Calculated properties

At the MACE-MPA-0 (machine-learned potential) level, hexagonal palladium copper germanide (Pd$_6$Cu$_2$Ge) (space group P-62m) shows a formation energy per atom of -0.21 eV/atom.
At the DFT-LDA level, orthorhombic MgGePAs (space group I2$_1$2$_1$2$_1$) shows a conduction-band effective mass of 0.11 m₀.
According to DFT (PBEsol), the $\mathrm{B_{i}}$[0] defect in tetragonal Fe-Al-Sn compound Fe$_6$AlSn (space group P4/mmm) (32-atom cell) has a largest atomic shift in the host crystal of 0.496 Å.
At the DFT (PBEsol) level, hexagonal Ba-Ga-Al compound BaGaAl (space group P-6m2) (remark: without LO-TO splitting) shows a highest optical phonon frequency at Γ of 268 cm-1.
According to r2SCAN meta-GGA, the $\mathrm{W_{Ta}}$ defect in tetragonal Ta-Rh-Ni-Zn compound TaRhNiZn (space group I-4m2) (1 in 8) has a ΔE$_{sub}$ of 1.48 eV.
According to PET-OMat-S (machine-learned potential), the (010) face of monoclinic terbium molybdenum silicide (Tb$_2$Mo$_3$Si$_4$) (space group P2$_1$/c) (3.4 Å film) has a γ$_{surf}$ of 1.89 J/m².
At the HSE06 hybrid DFT level, hexagonal Y-Ni-Zn-Al compound Y$_3$NiZn$_2$Al$_3$(10-10) surface (space group P-62m) (12.0 Å film) (remark: doubtful: it includes the strain energy of another functional's geometry) shows a γ$_{surf}$ of 1.32 J/m².
At the PET-MAD-S 1.6+D3(BJ) (machine-learned potential) level, the $\mathrm{V_{Sc}}$[0] defect in orthorhombic scandium silver zirconium selenide (ScAgZrSe$_4$) (space group Imma) (28-atom cell, from the pure elements) shows a ΔE$_f$ of 7.30 eV.
At the PBEsol+D3 level, monoclinic Ca$_2$LaSbO$_6$(001) surface (space group P2$_1$/c) (16.5 Å film) (remark: doubtful: it includes the strain energy of another functional's geometry) shows a γ$_{surf}$ of 1.56 J/m².
According to r2SCAN+D3(BJ)-ATM, Sc2HfIn3 (space group P4/mmm) has a DOS near E$_F$ (about ±0.2 eV) of 0.859 states/eV per atom.
According to r2SCAN+SOC, tetragonal Pt-Cu-Al compound PtCu$_2$Al (space group I-4m2) (remark: doubtful: it includes the strain energy of another functional's geometry) has a formation energy per atom of -0.50 eV/atom.
According to DFT (PBEsol), La3B4 (space group Immm) has a lowest zone-centre optic mode frequency (negative when imaginary) of 58.80 cm-1.
According to HSE12s, the $\mathrm{V_{Ta}}$[0] defect (site 1 of 2) in trigonal tantalum tungsten carbide (TaWC) (space group P-3m1) (48-atom cell) has a DOS near E$_F$ (about ±0.4 eV) of 0.334 states/eV per atom.
According to r2SCAN meta-GGA, cubic copper palladium oxide (Cu$_4$PdO$_8$) (space group F-43m) has a polycrystalline transverse sound velocity of 2.378 km s⁻¹ and a θ$_D$ from the mean sound velocity of 358.7 K.
At the HSE06 hybrid DFT level, the (100) surface of NaBaAgSnSe4 (space group I-4) (3.7 Å film) shows a conduction band minimum below the vacuum level of 3.59 eV.
According to r2SCAN+D3(BJ)-ATM, a neutral Rh-on-Ir antisite (site 1 of 2) in MoIr6Rh (space group P-6m2) (24-atom cell, from the pure elements) has a ΔE$_f$ of -0.04 eV.
According to TM, the $\mathrm{V_{Ge}}$[0] defect (next to 6 Pt and 1 Ru) in orthorhombic ruthenium platinum nickel germanide (RuPt$_4$NiGe$_4$) (space group Amm2) (30-atom cell) has a DOS near E$_F$ (about ±0.4 eV) of 0.505 states/eV per atom.
At the SCAN level, the $\mathrm{V_{Ac}}$[0] defect in triclinic Ac$_2$MnO$_2$Se$_2$ (space group P-1) (28-atom cell) shows a total spin magnetic moment of the cell of 1 Bohr magnetons and a largest local magnetic moment (spin contribution) of 4.405 Bohr magnetons.
At the HSE06 hybrid DFT level, the (100) face of tetragonal hafnium nickel silicide (HfNi$_2$Si$_2$) (space group P4/nmm) (5.5 Å film) shows a calculated band gap E$_g$ of 0.00 eV.
According to DFT (PBEsol), the $\mathrm{Ti_{Zr}}$ defect in tetragonal Zr-Ag compound ZrAg$_2$ (space group I4/mmm) (1 in 9) has a ΔE$_{sub}$ of 0.43 eV.
At the r2SCAN meta-GGA level, the (10-10) face of trigonal platinum palladium telluride (PtPd$_3$Te$_8$) (space group P-3m1) (7.0 Å film) shows an avg. NN distance r$_{NN}$ of 2.659 Å, a film thickness (nucleus to nucleus) of 5.527 Å and a shortest interatomic distance d$_{min}$ of 2.652 Å.
At the r2SCAN+rVV10 level, the $\mathrm{Co_{Mn}}$ defect in cubic Mn-Rh-Ga compound MnRh$_2$Ga (space group Fm-3m) (1 in 8) shows a ΔE$_{sub}$ of 0.87 eV.
According to r2SCAN meta-GGA, orthorhombic ordered V$_2$Al$_{0.5}$Ga$_{0.5}$ (space group Cmmm) has a calculated band gap E$_g$ of 0.00 eV.
According to HSE06 hybrid DFT, a (001) film of Nb-Rh-Pt compound NbRhPt$_3$ (about 8 Å thick ({110} on the underlying tetragonal axes), with Ti for the outermost Nb) has a DOS near E$_F$ (about ±0.2 eV) of 0.515 states/eV per atom.